Calculated properties

- N1 Pb1 Zr3 (Cmcm, No. 63), (131) facet: r2SCAN work function 3.74 eV
- C1 Ti2 (R-3m, No. 166), (10-17) facet: r2SCAN work function 3.60 eV
- Hf1 Pt3 (Pmmn, No. 59), (021) facet: r2SCAN work function 4.65 eV
- Sn5Se7 (C2/m), (101) surface: r2SCAN work function 4.97 eV
- Fe3 Ge2 Zr1 (P21/m, No. 11), (100) facet: r2SCAN work function 4.14 eV
- IrSb (P63/mmc), (20-21) surface: r2SCAN work function 4.65 eV
- N2 Pb3 Sr7 (Cmmm, No. 65), (041) facet: r2SCAN work function 2.41 eV
- As1 Cs2 Hg1 I6 (Fm-3m, No. 225), (110) facet: r2SCAN+rVV10 work function 4.87 eV